[r²SCAN] HfTi2Al2 (P4/mbm, No. 127): electrons per atom (filled shells, Hf 5d) = 3.0, band centre from the Fermi level (filled shells, Hf 5d) = -1.45 eV, electrons per atom (filled shells, Ti 3d) = 3.0, band centre from the Fermi level (filled shells, Ti 3d) = -1.19 eV, electrons per atom (filled shells, Al 3p) = 2.4, band centre from the Fermi level (filled shells, Al 3p) = -2.50 eV
[r2SCAN+rVV10] PdRhTe6 (R-3, No. 148): energy of formation = -0.23 eV per atom
[r²SCAN] LaRh2P (Cmmm, No. 65): nearest neighbours (Rh–P) = 2.29 Å, nearest neighbours (La–Rh) = 3.04 Å
[r2SCAN+rVV10] Mg4MnTe4Se (I-4, No. 82): elastic constant (C16) = 5.5 GPa
[r²SCAN] Ca2CuAu3Zn4 (P-4m2, No. 115): interband ε2 (0.5 eV) = 115, interband ε2 (0.75 eV) = 65, interband ε2 (1 eV) = 40, interband ε2 (1.25 eV) = 25, interband ε2 (1.5 eV) = 20, interband ε2 (2 eV) = 9.1
[r²SCAN] BaAu2Ga2Sn (P-3m1, No. 164): width of hyperbolic range = 0.00 eV, mean interband ε2 from 800 to 2500 nm = 46
[r²SCAN] VGa (P4/mmm, No. 123): permittivity at 633 nm (ε1) = 12, permittivity at 633 nm (ε2) = 20
[r2SCAN+rVV10] K5Sb2As2 (C2/m, No. 12): volume = 34.9 Å³ per atom
[r²SCAN] BaRh2Al9 (P6/mmm): absorption of a small sphere in water (400 to 700 nm) = 9.9 μm²/μm³, absorption of a small sphere in water (700 to 1350 nm) = 2.8 μm²/μm³
[r²SCAN] YMgSn2 (P4/mmm, No. 123): nearest neighbours (Mg–Sn) = 3.22 Å, nearest neighbours (Y–Sn) = 3.22 Å
[r²SCAN] Bi2O2(SO3) (P1, No. 1): bulk modulus = 49 GPa
[r²SCAN] Lu3SbO7 (P-1, No. 2): mean Bader basin volume (Lu) = 11.9 Å³, mean Bader basin volume (Sb) = 9.0 Å³, mean Bader basin volume (O) = 13.5 Å³
[r²SCAN] Fe13Si3 (Pm-3m, No. 221): unscreened plasma energy of free electrons = 4.49 eV, plasmonic quality −ε1/ε2 at 633 nm = 0.09, sunlight absorbed by an opaque piece = 38 %, daylight through a 10 nm film = 21 %, mean interband ε2 from 800 to 2500 nm = 32
[r2SCAN+rVV10] LaPd4Bi4 (I4/m, No. 87): volume = 24.9 Å³ per atom
[r2SCAN+U] Fe3O2F4 (C2/m): energy of formation = -2.22 eV per atom
[r²SCAN] Ba2LaTeO6 (C2/m, No. 12): electrons per atom (filled shells, Ba 5p) = 5.9, band centre from the Fermi level (filled shells, Ba 5p) = -13.72 eV, electrons per atom (filled shells, La 5d) = 1.3, band centre from the Fermi level (filled shells, La 5d) = -4.95 eV, electrons per atom (filled shells, La 4f) = 0.3, band centre from the Fermi level (filled shells, La 4f) = -4.09 eV